Calculated properties

Calculations on monoclinic SnSrSe2 [Cm] with r2SCAN + spin-orbit coupling (remark: The undoped crystal's own electrons and holes change the coefficient by 10 μV/K or more up to 10¹⁸ per cm³ at 600 K and up to 10¹⁹ at 900 K, and the second set's often at heavier doping and lower temperature too. Those values hang on the gap, and on giving electrons and holes the same relaxation time. r2SCAN usually makes a gap too narrow. HSE06 gives these bands a gap of 0.62 eV) yield a relaxation-time-normalized conductivity at 300 K (undoped, third-highest principal value) of 5.3e-05 ×10¹⁸ per Ω m s, a relaxation-time-normalized conductivity at 600 K (undoped, third-highest principal value) of 0.018 ×10¹⁸ per Ω m s and a relaxation-time-normalized conductivity at 900 K (undoped, third-highest principal value) of 0.15 ×10¹⁸ per Ω m s. With HSE06 + spin-orbit coupling, we obtain for rhombohedral Ru3Ti2As2 [R3m] an intrinsic σ/τ at 600 K of 0.0011 ×10¹⁸ per Ω m s and an intrinsic σ/τ at 900 K of 0.042 ×10¹⁸ per Ω m s. Calculations on Cu3TaSe2S2 [Cmm2] with r2SCAN + spin-orbit coupling yield an undoped electrical conductivity over relaxation time along the a axis at 900 K of 0.00012 ×10¹⁸ per Ω m s, a conductivity-to-relaxation-time ratio (undoped, b direction, 900 K) of 0.00012 ×10¹⁸ per Ω m s and an intrinsic σ/τ along c at 900 K of 0.00011 ×10¹⁸ per Ω m s. Calculations on Cu2HgSiTe2Se2 [C2] with HSE06 + spin-orbit coupling yield an intrinsic σ/τ at 600 K of 0.0015 ×10¹⁸ per Ω m s and an intrinsic σ/τ at 900 K of 0.036 ×10¹⁸ per Ω m s.